First-principles data

Q: What does HSE06@PBE give for a 2D slab of Sn₃S₄Se₂ (+3% in-plane biaxial strain)?
A: The calculated minimum vertical band gap is 1.816 eV.

Task: estimate the DFT-LDA result for monoclinic C₆H₂Br₄ (space group No. 14).
Answer: calculated minimum vertical band gap 3.416 eV

Task: estimate the PBEsol0 result for brownmillerite-type C2A (under 8 GPa).
Answer: calculated minimum vertical band gap 6.162 eV

Task: estimate the HSE06@PBE result for monoclinic HfSn₃O₈ (space group No. 3) (under 3 GPa).
Answer: calculated minimum vertical band gap 4.291 eV

Task: estimate the WC result for rhombohedral ordered Mg₀.₈Zn₀.₂Se (space group No. 166).
Answer: calculated minimum vertical band gap 1.351 eV

Q: What does MS1 give for Ba3Hf2S7 (space group I4/mmm) (+2.4% shear strain between [110] and [001])?
A: The calculated minimum vertical band gap is 1.284 eV.

Task: estimate the GGA-PBEsol result for K6O2ClBr (space group Cmmm).
Answer: calculated minimum vertical band gap 1.046 eV

Q: What does HSE06@PBE give for a 2D slab of BiOBr (bismuth(III) oxybromide)?
A: The calculated minimum vertical band gap is 3.968 eV.

Task: estimate the HSE result for Ba2GeO4 (space group I4/mmm).
Answer: calculated minimum vertical band gap 4.545 eV and optical transition energy (median) 10.58 eV

Q: What does DFT-LDA give for AuRhO2 (space group R-3m) (remark: doubtful)?
A: The calculated minimum vertical band gap is 1.016 eV.

Q: What does HSE give for MoSe3 (space group Pnma)?
A: The calculated minimum vertical band gap is 0.595 eV.

Q: What does TASK give for hexagonal CsPbGeO₃F (space group No. 187)?
A: The calculated minimum vertical band gap is 4.708 eV.